First-principles data

Q: What does r²SCAN give for a neutral aluminum vacancy defect (Vac_Al) in AlHg2AgS4 (space group I-42m) (Al-rich conditions)?
A: The formation energy is 5.52 eV.

Q: What does HSE06 give for Ga2ZnTeS3 (001) (space group P1) (a half layer of Ga termination above Te, from the bulk band edges)?
A: The electron affinity is 3.02 eV.

Task: estimate the r²SCAN with HSE06 band edges result for chlorine at the oxygen position (Cl_O) in CsTa3O12Se2 (space group P-3m1) (Wyckoff position 6i (0.49, 0.51, 0.82), at the chemical potential limit that most favours the defect) (remark: further charges may be stable).
Answer: formation energy with Fermi level in mid gap 0.85 eV

Task: estimate the r²SCAN result for Cu3SrO4 (111) (space group Cmmm) (O termination above Cu, O and SrCu, from the bulk band edges).
Answer: electron affinity 3.95 eV

Task: estimate the HSE06 result for the fluorine–lithium complex (F_O–Li_Zn) in indium gallium zinc oxide (space group P2/m) (ordered mixed crystal) (remark: shallow levels aren't counted).
Answer: highest stable charge 2 e and lowest stable charge 0 e

Q: What does r²SCAN give for NaGe3P3 (011) (space group Pmc21) (Na termination above P, from the bulk band edges)?
A: The ionization potential is 4.62 eV.

Task: estimate the r²SCAN with HSE06 band edges result for nitrogen at the selenium position (N_Se) in FeSbSe (space group P21/c) (Δμ at the growth limit of lowest defect ΔH_f).
Answer: formation energy with Fermi level in mid gap 2.27 eV

Q: What does r²SCAN with HSE06 band edges give for a zirconium antisite on the calcium site (Zr_Ca) in Zr3Ca2O8 (space group C2/m) (remark: further charges may be stable)?
A: The emission width at 300 K (hole capture at charge +1) is 0.61 eV.